Calculated properties

Crystal & Symmetry & Theory & AFQMC correction to the cohesive energy [eV atom⁻¹] \\
\hline
AgCsO & Cmcm & AFQMC on cohesion (against r2SCAN+rVV10) & -0.18 \\
cubic antiperovskite Mg3SbN & - & AFQMC on cohesion (against r2SCAN+rVV10) & -0.11 \\
Al2Ca3O6 & I4/mmm & AFQMC on cohesion (against r2SCAN) & -0.13 \\
ordered Sr0.75Ca0.25O & Cmmm & AFQMC on cohesion (against r2SCAN+rVV10) & -0.24 \\
CsCl-type TlCl & - & AFQMC on cohesion (against r2SCAN+rVV10) & -0.03 \\
Al2BaO4 & Ama2 & AFQMC on cohesion (against r2SCAN) & -0.05 \\
Zn2Rb2O3 & C2/m & AFQMC on cohesion (against r2SCAN) & -0.01 \\